{"formula": "Ti2Cr", "sg": "Cmcm", "xc": "HSE12", "N(E) within ~0.2 eV of EF [states/eV per atom]": 0.742}
{"formula": "O7 Sn2 Ta2", "sg": "C2/m, No. 12", "xc": "DFT-r2SCAN", "mean nearest-neighbour (NN) distance of tantalum for a coordination number of 4 [angstrom]": 1.904}
{"formula": "Al2BiSbTe4", "sg": "P2/m", "case": "at 3 GPa", "xc": "DFT-r2SCAN", "remark": "without LO-TO splitting", "highest optical phonon frequency at Γ [cm^-1]": 264}
{"formula": "ordered InAs0.5Sb0.5", "sg": "Pmm2, No. 25", "xc": "DFT-r2SCAN", "remark": "without LO-TO splitting", "highest optical phonon frequency at Γ [cm^-1]": 215}
{"formula": "Cd3 Se1 Te3 Zn1", "sg": "Cm, No. 8", "xc": "HSEsol", "calculated band gap Eg [eV]": 1.26}
{"formula": "ordered Mo0.5W1.5Ta", "sg": "P2/m, No. 10", "xc": "DFT-r2SCAN", "D_calc [g/cm³]": 17.01, "mean nearest-neighbour distance [angstrom]": 2.735, "cell length a [angstrom]": 2.787, "unit-cell edge length b [angstrom]": 4.527, "unit cell dimension c [angstrom]": 7.809, "lattice parameter β (conventional cell) [degrees]": 90.16}
{"formula": "CdZnTe2", "sg": "Pmm2", "xc": "Stillinger-Weber (force field)", "mean atomic volume [Å^3/atom]": 31.1}
{"formula": "monoclinic Cu2SnS3", "case": "+1% [001] uniaxial strain", "xc": "DFT-r2SCAN", "remark": "without LO-TO splitting", "highest optical phonon frequency at Γ [cm^-1]": 353}
{"formula": "Sn3Ge2Si3", "sg": "P3m1", "case": "at 1.5 GPa", "xc": "DFT-r2SCAN", "N(E) within ~0.2 eV of EF [states/eV per atom]": 0.148}
{"formula": "Ni1 Pd1 V4", "sg": "Cmmm, No. 65", "case": "-1.5% equibiaxial strain in (001)", "xc": "WC", "N(E) within ~0.2 eV of EF [states/eV per atom]": 1.016}
{"formula": "Ru3Ir", "sg": "P63/mmc", "xc": "DFT-r2SCAN", "phonon resistivity ρph perpendicular to c at T = 300 K [μΩ·cm]": 8.068, "phonon contribution to the c-axis resistivity at 300 K [μΩ·cm]": 6.272, "λep": 0.434, "electron mean free path at 300 K [nm]": 7.851}
{"formula": "Ge1 Ti1 Zr1", "sg": "I4/mmm, No. 139", "xc": "DFT-PBEsol", "elastic constant C33 [GPa]": 285.3, "elastic constant C44 [GPa]": 85.72, "Voigt-Reuss-Hill Poisson ratio ν_VRH": 0.288}